When F_i in bcc Mo at the asymmetric Σ75 GB (3 -4 0)/(2 -11 10), 52.2° (site ranked 2 of 129 from the most stable by a learned potential, 0.67 solute atoms per nm²) is calculated with GGA-PBEsol (remark: not checked against measurements), the segregation energy vs. lowest-energy bulk site in Mo (E_seg < 0: bound) is -2.94 eV.